Simulation summary

| Crystal | Case | Method | Remark | Passivation reaction energy (negative if exothermic) exchanging atoms with Cl2 molecules (Fermi level at mid-gap of 4H-SiC) [eV] | Passivation reaction energy (negative if exothermic) from HCl, releasing 1/2 H2 (Fermi level at mid-gap of 4H-SiC) [eV] |
|---|---|---|---|---|---|
| Si dangling bond (backed by three C) with added Cl near the interface of nitrided SiO2 on the polar faces of 4H-SiC | nitrided SiO₂/4H-SiC interface 1 (Si face, (0001)), 0.7 Å into the 4H-SiC | HISS | one site in one model; the site was built around H, so may be tight; a lower structure may be missing; not checked against measurements | -3.02 | -2.00 |